Computed values

thermal atomic layer deposition of TiSi$_2$ on the Si-terminated C49-TiSi$_2$(021) surface, indexed with a < c < b, from Ti(N(CH$_3$)$_2$)4 followed by SiH$_3$CH$_3$ (doses: 10 Pa for 2 s then 100 Pa for 10 s, with 5 s purges) was studied in a mean-field microkinetic model on rev-vdW-DF2 (worse than guessing on published processes) (remark: this model missed its lab check; the model has no sink for the precursor's carbon, so any that stays limits growth; saturation is unsure, as dense layers rebuild the surface; no growth of TiSi2, with solid TiN favoured; that may be false, as this functional puts deposition too far uphill; not yet steady), where its net growth per cycle (GPC) of Si at 100 °C equals 0.00 atoms/nm² and its net growth per cycle (GPC) of Ti at 100 °C equals 0.00 atoms/nm².